First-principles data

Ba2Rh3PtSb4 [P-4m2] by r2SCAN → platinum electric field gradient (Vzz) 7.17 ×10²¹ V/m², Pt-site field-gradient asymmetry parameter 0.00
Pt2Pd2La3Ge4 [Immm] by r2SCAN → Pd-site field-gradient asymmetry parameter 0.09, platinum electric field gradient (Vzz) 35.2 ×10²¹ V/m², Pt-site field-gradient asymmetry parameter 0.46